Simulation summary

[r²SCAN] copper (Cu) (Fm-3m), decohesion at a (100) layer of scandium atoms substituting for copper, Sc areal density 3.92 nm⁻², i.e. 1 per 4 in-plane primitive cells, uncharged cell, interlayer spacing 1.79 Å at the cut (remark: this method missed its lab check): change in relaxed cleavage energy per scandium atom (energy of segregation from the crystal to the cleaved surface, negative means embrittlement) = -0.65 eV, relative change in relaxed work of separation with respect to the pure crystal = -11.7 %